Computed values

Calculations on V_O with 2 N substituting for 2 adjacent O, near the amorphous HfO2/amorphous InGa3Zn2O8 interface (z = 0.7 Å into amorphous InGa3Zn2O8, with z = 0 at interface 1) with HSE06 hybrid DFT (remark: one site in one model; a nearby site is lower; a lower state of another sort isn't counted; a lower structure may be missing; involves a charge at which two N have bonded as N2 or its anion; the defect moves or rebonds away from this site; not checked against measurements) yield a passivation reaction energy (negative if exothermic) exchanging atoms with N2 molecules and O2 molecules, Fermi level at mid-gap of amorphous InGa3Zn2O8 of 1.52 eV. Calculations on an O vacancy with 2 N in place of 2 O beside it near the interface of amorphous HfO2 on monolayer WS2 (z = 1.1 Å into amorphous HfO2, with z = 0 at interface 1) with HISS (remark: one site in one model; the defect moves or rebonds away from this site; a lower structure may be missing; involves a charge at which two N have bonded as N2 or its anion; not checked against measurements) yield a passivation reaction energy (negative if exothermic) exchanging atoms with N2 molecules and O2 molecules (Fermi level at mid-gap of monolayer WS2) of 7.70 eV.